LDA gives Rb3Mn2Br7 (I4/mmm, #139) (remark: not the ground state) a maximum atom-resolved spin moment of 4.534 Bohr magnetons.
TASK predicts that a Bi-for-Ni substitution (6-fold site) in Ni2Mo3O8 (P63mc, #186) (substituted fraction x = 1/4) (remark: doubtful: the cells may differ in a second way, such as a distortion that only some of them made, so their differences needn't come from the stated change) has a maximum atom-resolved spin moment of 1.655 Bohr magnetons.
AM05 gives a film, in (100) orientation, of Rb2NaMnF6 (approximately 12 Å thick) a maximum atom-resolved spin moment of 3.579 Bohr magnetons.
HSE predicts that the SrRuFeO6(11-20) surface (P312, #149) (d_slab = 5.0 Å) has a maximum atom-resolved spin moment of 3.081 Bohr magnetons.
r²SCAN gives the K2AgNiBr6(10-10) surface (R-3, #148) (d_slab = 6.3 Å) a maximum atom-resolved spin moment of 1.648 Bohr magnetons.
r²SCAN gives Rb2CuF5 (P4/mmm, #123) a maximum atom-resolved spin moment of 1.156 Bohr magnetons.
GGA-PBEsol predicts that LiNi2IO6 (R3, #146) has a maximum atom-resolved spin moment of 1.328 Bohr magnetons.
r²SCAN predicts that a Mo-for-Sn substitution in cubic perovskite BaSnO3 (substituted fraction x = 1/7) (remark: doubtful: differences from other cells or methods may come from unequal k-meshes, smearings or other settings) has a maximum atom-resolved spin moment of 1.232 Bohr magnetons.
WC predicts that the (110) surface of MnFe2F8 (I-42m) (10.0 Å film) (remark: not the ground state) has a maximum atom-resolved spin moment of 4.717 Bohr magnetons.
GGA-PBEsol predicts that the RbMoPO5Cl(100) surface (P4/nmm, #129) (d_slab = 6.5 Å) has a maximum atom-resolved spin moment of 0.371 Bohr magnetons.
HSE predicts that the NbCrTe5(010) surface (P21/m, #11) (d_slab = 9.6 Å) has a maximum atom-resolved spin moment of 3.532 Bohr magnetons.
PBEsol+U+SOC predicts that MnAl2O4 spinel (Fd-3m, #227) (remark: not the ground state) has a maximum atom-resolved spin moment of 4.610 Bohr magnetons and a maximum on-site orbital magnetic moment (absolute value) of 0.001 Bohr magnetons. As measured, it has an ordered moment of 3.3 μB (spinel, for Mn, neutron diffraction).